First-principles data

Calculations on the (0001) CsLaAu₂Bi₂ surface (#194) with DFT-r2SCAN yield a specific surface energy of 0.30 J m⁻².

With DFT-r2SCAN, we obtain for the (211) TiFe₃Co₈Ge₄ surface (#221) a specific surface energy of 2.31 J m⁻².

With r2SCAN+rVV10, we obtain for the (101) SrPbMo₂O₈ surface (#82) a specific surface energy of 0.64 J m⁻².

With DFT-r2SCAN, we obtain for the (100) surface of Na3LiMo6Se8 (P-1) a specific surface energy of 0.42 J m⁻².

Calculations on the (110) Ag₂SiSe₃ surface (#44) with DFT-r2SCAN yield a specific surface energy of 0.20 J m⁻².

Calculations on the (311) Zr₆Al₂N surface (#225) with DFT-r2SCAN yield a specific surface energy of 1.84 J m⁻².

With DFT-r2SCAN, we obtain for the (2-1-11) surface of Sc6Ta3C8 (P-31m) a specific surface energy of 1.56 J m⁻².

Calculations on the (114) surface of CuReO4 (I41/a) with r2SCAN+U+rVV10 yield a specific surface energy of 0.34 J m⁻².